{"formula": "trigonal La3GeS2 (11-20)", "sg": "No. 164", "case": "film thickness 10.6 Å", "xc": "optB86b-vdW", "remark": "doubtful: it includes the strain energy of another functional's geometry", "γ_surf [J/m^2]": 1.21}
{"formula": "orthorhombic TaTi2Ge6 (001)", "sg": "No. 21", "case": "film thickness 6.7 Å", "xc": "GGA-PBEsol", "γ_surf [J/m^2]": 1.77}
{"formula": "orthorhombic Ag5Au6Ge (001)", "sg": "No. 71", "case": "film thickness 6.1 Å", "xc": "GGA-PBEsol", "γ_surf [J/m^2]": 1.18}
{"formula": "tetragonal Co2Zr3Mg (101)", "sg": "No. 123", "case": "film thickness 8.8 Å", "xc": "r²SCAN", "remark": "doubtful: it includes the strain energy of another functional's geometry", "γ_surf [J/m^2]": 1.85}
{"formula": "monoclinic CuAgCo (110)", "sg": "No. 12", "case": "film thickness 10.1 Å", "xc": "vdW-DF2", "remark": "doubtful: it includes the strain energy of another functional's geometry", "γ_surf [J/m^2]": 0.90}
{"formula": "RbHgBr3", "sg": "C2/m", "case": "(001) surface, 5.1 Å film", "xc": "PET-OMat-S (machine-learned potential)", "γ_surf [J/m^2]": 0.03}
{"formula": "Ti5Mn4Fe", "sg": "P4/mmm", "case": "(101) surface, 5.8 Å film", "xc": "GGA-PBEsol", "remark": "doubtful", "γ_surf [J/m^2]": 2.75}
{"formula": "Hf6InN", "sg": "R-3", "case": "(11-20) surface, 12.6 Å film", "xc": "LDA", "remark": "doubtful: it includes the strain energy of another functional's geometry", "γ_surf [J/m^2]": 2.12}
{"formula": "tetragonal indium arsenate (110)", "sg": "No. 141", "case": "film thickness 9.7 Å", "xc": "r²SCAN", "γ_surf [J/m^2]": 0.82}
{"formula": "orthorhombic PtSrH4 (001)", "sg": "No. 71", "case": "film thickness 7.0 Å", "xc": "WC", "remark": "doubtful: it includes the strain energy of another functional's geometry", "γ_surf [J/m^2]": 0.27}
{"formula": "tetragonal Pt3Mg5 (101)", "sg": "No. 140", "case": "film thickness 7.0 Å", "xc": "HSE", "remark": "doubtful: it includes the strain energy of another functional's geometry", "γ_surf [J/m^2]": 1.11}
{"formula": "orthorhombic VTi2Si2Ge (010)", "sg": "No. 65", "case": "film thickness 10.7 Å", "xc": "GGA-PBEsol", "γ_surf [J/m^2]": 1.28}
{"formula": "cubic CmAs (001)", "sg": "No. 225", "case": "film thickness 8.7 Å", "xc": "GGA-PBEsol", "γ_surf [J/m^2]": 0.78}
{"formula": "monoclinic Ge2Sb2SeTe4 (010)", "sg": "No. 8", "case": "film thickness 8.9 Å", "xc": "HSEsol", "remark": "doubtful: it includes the strain energy of another functional's geometry", "γ_surf [J/m^2]": 0.22}
{"formula": "tetragonal Sc2Sr2BaO6 (101)", "sg": "No. 139", "case": "film thickness 8.0 Å", "xc": "r²SCAN+D3(BJ)-ATM", "γ_surf [J/m^2]": 0.87}
{"formula": "orthorhombic Ni2BaSi (100)", "sg": "No. 59", "case": "film thickness 4.0 Å", "xc": "r²SCAN", "γ_surf [J/m^2]": 1.15}
{"formula": "monoclinic La6PAs5 (010)", "sg": "No. 12", "case": "film thickness 6.5 Å", "xc": "HSE", "remark": "doubtful: it includes the strain energy of another functional's geometry", "γ_surf [J/m^2]": 1.29}
{"formula": "monoclinic VAgBaTe3 (001)", "sg": "No. 11", "case": "film thickness 9.5 Å", "xc": "PET-OMat-S (machine-learned potential)", "γ_surf [J/m^2]": 0.23}
{"formula": "V2IrC", "sg": "P63/mmc", "case": "(11-20) surface, 5.6 Å film", "xc": "HSE", "remark": "doubtful: it includes the strain energy of another functional's geometry", "γ_surf [J/m^2]": 3.45}
{"formula": "trigonal Al2In2PAs3 (11-20)", "sg": "No. 156", "case": "film thickness 4.1 Å", "xc": "PET-OMAD-S (machine-learned potential)", "γ_surf [J/m^2]": 0.53}
{"formula": "VNbO4", "sg": "I41/a", "case": "(001) surface, 7.6 Å film", "xc": "WC", "remark": "doubtful: it includes the strain energy of another functional's geometry", "γ_surf [J/m^2]": 0.76}
{"formula": "rhombohedral Mn3Sb2 (10-11)", "sg": "No. 166", "case": "film thickness 9.0 Å", "xc": "SevenNet-l3i5 (machine-learned potential)", "γ_surf [J/m^2]": 0.83}
{"formula": "Fe3Co2", "sg": "P4/mmm", "case": "(110) surface, 4.0 Å film", "xc": "HSE", "remark": "doubtful: it includes the strain energy of another functional's geometry", "γ_surf [J/m^2]": 2.54}
{"formula": "hexagonal InKO2 (11-20)", "sg": "No. 194", "case": "film thickness 6.6 Å", "xc": "GGA-PBEsol", "γ_surf [J/m^2]": 0.84}
{"formula": "Zr4Ta2C5", "sg": "C2/m", "case": "(110) surface, 9.3 Å film", "xc": "MS0", "remark": "doubtful: it includes the strain energy of another functional's geometry", "γ_surf [J/m^2]": 2.67}
{"formula": "Hf4TiC5", "sg": "I4/m", "case": "(100) surface, 14.4 Å film", "xc": "HSE", "remark": "doubtful: it includes the strain energy of another functional's geometry", "γ_surf [J/m^2]": 2.56}
{"formula": "rhombohedral AlCu4Ni2 (11-20)", "sg": "No. 160", "case": "film thickness 3.8 Å", "xc": "r²SCAN", "γ_surf [J/m^2]": 1.84}
{"formula": "orthorhombic Zn6MnMg (010)", "sg": "No. 38", "case": "film thickness 4.1 Å", "xc": "PET-OMat-S (machine-learned potential)", "γ_surf [J/m^2]": 0.93}
{"formula": "NiCu3", "sg": "P-6m2", "case": "(11-20) surface, 3.7 Å film", "xc": "HSE", "remark": "doubtful: it includes the strain energy of another functional's geometry", "γ_surf [J/m^2]": 1.41}
{"formula": "PdSe2", "sg": "Pa-3", "case": "(001) surface, 6.2 Å film", "xc": "MACE-MPA-0 (machine-learned potential)", "γ_surf [J/m^2]": 0.17}
{"formula": "trigonal Ru6MoW (10-11)", "sg": "No. 164", "case": "film thickness 8.3 Å", "xc": "LDA", "remark": "doubtful: it includes the strain energy of another functional's geometry", "γ_surf [J/m^2]": 3.54}
{"formula": "tetragonal FeMnYSi2 (100)", "sg": "No. 119", "case": "film thickness 3.8 Å", "xc": "mBEEF", "remark": "doubtful: it includes the strain energy of another functional's geometry", "γ_surf [J/m^2]": 1.81}